Simulation summary

With DFT (r2SCAN), we obtain for Sn substituting for Mn (Sn_Mn) (site 1 of 2) in CoMn2TiO6 (space group R3) (on 1 of 8 sublattice sites) (remark: doubtful: two programs disagree under PBEsol) a c lattice constant of 14.00 Å.
Calculations on a neutral Zn antisite on the Ga site (Zn_Ga) in AgZnGaSe3 (space group Cm) (36-atom supercell, referenced to the pure elements) with DFT (PBEsol) yield a defect formation energy of 0.3 eV.
Calculations on the (010) facet of LaZn5Ga2 (space group Immm) (14.1 Å slab) with DFT (PBEsol) yield a density of states N(E) averaged over approximately E_F ± 0.2 eV of 0.314 states/eV per atom.
With r2SCAN+rVV10, we obtain for a neutral Cr antisite on the Y site (Cr_Y) in Y2CrMnO6 (space group P2_1/c) (40-atom supercell, referenced to the pure elements) (remark: not the ground state; doubtful: it includes the strain energy of another functional's geometry) a defect formation energy of 5.5 eV.